First-principles data

compound; space group; case; theory; remark; result
Zr₂HfC₂N; P3m1; -; TPSS; doubtful: it includes the strain energy of another functional's geometry; formation energy per atom -1.37 eV per atom
ZrPbSc₂O₆; Pmn2₁; uniaxial strain ∥ [100]: +4.5%; MACE-MPA-0 (machine-learned potential); -; V/N 13.2 A^3/atom
Na2MgSe2; Ibam; -2.4% uniaxial strain along [001]; GGA-PBEsol; -; V/N 24.7 A^3/atom
Pt₂Mn₃W₃; P-6m2; ε_biax = +3% in the (11-20) plane, all other strains zero; PET-OMat-S (machine-learned potential); -; "strain energy Es 23.19 meV per atom; average of the two in-plane principal stresses (tension taken as positive) 5.984 GPa"
GaLiSe₂; Cm; -; revPBE; doubtful: it includes the strain energy of another functional's geometry; ΔE vs. I-42d order 101.6 meV per atom
epsilon-Fe2N-type W₂C; -; -; LDA; -; electronic density of states near the Fermi level (within about 0.2 eV) 0.576 states/eV per atom
Fe₈CrW₃; P3m1; -; SevenNet-0 (machine-learned potential); -; bulk modulus 258 GPa
FeCl₃; -; nanosheet; LDA+U; -; largest on-site spin moment 4.055 μB